When a C atom (bonded to 2 H, O and C; one of 4 alike) of intact adsorbed Si(OEt)4 on bare GaAs(110) (coverage 0.74 per nm²) is calculated with HSE06 ΔSCF on r2SCAN+rVV10 geometries (remark: its lab check passed, but had no case like this; less sure, as electrons probably drifted into a level that the hole pulls down), the binding energy Eb of the carbon 1s level with respect to the vacuum level of the surface without adsorbates (calibrated to one measured line) is 291.74 eV.

When a C atom (in C5H9N2, which has no bond to the surface; bonded to H and 2 N) of reacted 1,3-dimethylimidazol-2-ylidene (turned into C5H9N2 (with H from the slab, with no bond to the surface)) on amorphous SiO2 with 2.1 OSiMe3 and 2.1 OH per nm² (coverage 0.69 per nm²) is calculated with r2SCAN ΔSCF on r2SCAN+rVV10 geometries (remark: its lab check passed, but had no case like this; one small patch, and a learned potential made the glass; the surface is metastable, as it has a lower form; other products may be lower), the binding energy Eb of the carbon 1s level with respect to the vacuum level of the surface without adsorbates (calibrated to one measured line) is 292.28 eV.

We ran HSE06 ΔSCF on r2SCAN+rVV10 geometries on a C atom (in a molecule with no bond to the surface; bonded to 3 H and C) of intact adsorbed Pt(MeCp)Me3 on amorphous Al2O3 with 7.2 OH per nm² (coverage 0.90 per nm²) (remark: its lab check passed, but had no case like this; one small patch, and a learned potential made the glass; the surface is metastable, as it has a lower form) and found that its binding energy Eb of the carbon 1s level with respect to the vacuum level of the surface without adsorbates (calibrated to one measured line) is 289.64 eV.

We ran PBEsol ΔSCF on r2SCAN+rVV10 geometries on a C atom (in C6O5W; bonded to W, and to 2 Si and 2 Ti of the surface) of reacted W(CO)6 (split into C6O5W (on Si and Ti) and O (on Si and Ti)) on bare C54-phase TiSi₂(001) (θ = 0.64 nm⁻²) (remark: its lab check passed, but had no case like this; the thin slab distorts; the surface is metastable, as it has a lower form; other products may be lower) and found that its binding energy of the C 1s photoemission line (zero at the Fermi level, calibrated using one measured line) is 283.08 eV.